Computed values

- CoRhPtW [Ama2], periodic 1/1 multilayer: hybrid DFT (HSE06) calculated band gap 0.0 eV